- cubic MgNbRuAl (F-43m, cubic): GGA-PBEsol Poisson's ratio (Hill average) 0.310, longitudinal speed of sound in a polycrystal 6.261 km/s, transverse speed of sound in a polycrystal 3.287 km/s, elastic Debye temperature 441.0 K
- double perovskite Cs2NaBiBr6: r²SCAN Poisson's ratio (Hill average) 0.272, longitudinal speed of sound in a polycrystal 2.643 km/s, transverse speed of sound in a polycrystal 1.479 km/s, elastic Debye temperature 146.2 K
- tetragonal V5MoFe4 (P4/mmm, tetragonal): GGA-PBEsol Poisson's ratio (Hill average) 0.350, longitudinal speed of sound in a polycrystal 6.513 km/s, transverse speed of sound in a polycrystal 3.125 km/s, elastic Debye temperature 457.3 K
- cubic NaBa2O6Br (Fm-3m, cubic): LDA Poisson's ratio (Hill average) 0.241, longitudinal speed of sound in a polycrystal 5.657 km/s, transverse speed of sound in a polycrystal 3.303 km/s, elastic Debye temperature 462.1 K
- cubic LaRuZn4 (F-43m, cubic): HSE Poisson's ratio (Hill average) 0.320, longitudinal speed of sound in a polycrystal 4.329 km/s, transverse speed of sound in a polycrystal 2.226 km/s, elastic Debye temperature 288.7 K
- VFePdNi (P2/m): GGA-PBEsol Poisson's ratio (Hill average) 0.294, longitudinal speed of sound in a polycrystal 6.033 km/s, transverse speed of sound in a polycrystal 3.260 km/s, elastic Debye temperature 469.7 K
- cubic WNi3 (Pm-3n, cubic): HSE Poisson's ratio (Hill average) 0.369, longitudinal speed of sound in a polycrystal 5.405 km/s, transverse speed of sound in a polycrystal 2.461 km/s, elastic Debye temperature 364.2 K
- rhombohedral RbRuF6 (R-3m, rhombohedral): GGA-PBEsol (remark: doubtful: two programs disagree under PBEsol) Poisson's ratio (Hill average) 0.299, transverse speed of sound in a polycrystal 1.427 km/s, elastic Debye temperature 186.8 K